Calculated properties

Compound  Space group  Method  Result
cubic Lu2O3(100)/tetragonal PtS(101) junction  -  r2SCAN+rVV10  work of separation 1.26 J/m²; shortest distance across 1.97 Å; interface dipole -0.319 eV
LuTc2AlC  Cmcm  r2SCAN  shear modulus 67 GPa; Young's modulus 176 GPa